La2NiCuAs2 [P-6m2]
functional: r2SCAN+rVV10
formation energy from the elements: -1.1 eV/atom

Ag4PtAu [P-3m1], 4 + 4 superlattice
functional: DFT-PBEsol
formation energy from the elements: 0.0 eV/atom

tetragonal BaCd2Sb4Sr [P4mm], (1,1) superlattice
functional: DFT-PBEsol
formation energy from the elements: -0.6 eV/atom

Mn2CoRhZn4 [P4/mmm], 1 + 1 superlattice
functional: PBEsol+DMFT
maximum PM-phase persistent d-shell moment: 3.428 μ_B
maximum instantaneous local moment of a d shell: 3.573 μ_B

GeNi3Te2, two-dimensional structure, parallel bilayer, Te-on-Te stacking
functional: HSE06+D3(BJ)
density of states within about 0.2 eV of the Fermi energy: 0.365 states/eV per atom

antifluorite Mg2Si
functional: DFT-PBEsol
polycrystalline P-wave velocity: 7.665 km/s
aggregate shear-wave velocity V_S: 4.795 km/s
elastic Debye temperature θ_D: 569.2 K
measured: Debye temperature = 450 K (300 K)

hexagonal In2N [P63mc]
functional: LAK
remark: doubtful: it includes the strain energy of another functional's geometry
formation energy from the elements: 0.2 eV/atom

tetragonal Au4FeNi2Ru [P4mm], (1,1) superlattice
functional: PBEsol+DMFT
maximum PM-phase persistent d-shell moment: 2.542 μ_B
maximum instantaneous local moment of a d shell: 2.747 μ_B

InSn [P-3m1], 2 + 2 superlattice
functional: PET-OMAD-S (machine-learned potential)
volume per atom: 26 Å³ per atom

monoclinic AuIr3Ni [P2/m], (1,1) superlattice
functional: DFT-PBEsol
volume per atom: 14 Å³ per atom

orthorhombic Ge2HfNi2V [Pmm2], (1,1) superlattice
functional: WC
net magnetization: 0.0 μB per atom

delafossite CuGaO2
functional: DFT-PBEsol
electron effective mass m*: 0.47 mₑ

hexagonal CaNi3Ru2 [P6/mmm]
functional: OFR2
density of states within about 0.4 eV of the Fermi energy: 1.337 states/eV per atom
spin polarisation of the electronic states near the Fermi level: -26.17 %
maximum site-projected spin moment: 0.730 μ_B

tetragonal Mn3RhTi2Zr2 [P4mm], (2,2) superlattice
functional: PET-OMat-S (machine-learned potential)
remark: doubtful: it relaxed to a cell whose proportions differ from the given one's by over 8%
formation energy from the elements: -0.3 eV/atom

WFePt2 [P4/mmm]
functional: LDA (VWN)
density of states within about 0.4 eV of the Fermi energy: 0.734 states/eV per atom
spin polarisation of the electronic states near the Fermi level: -30.92 %
maximum site-projected spin moment: 2.855 μ_B

Mg2Zn2SSe3 [Fmm2], 1 + 1 superlattice
functional: r2SCAN50
computed VBM–CBM gap: 5.5 eV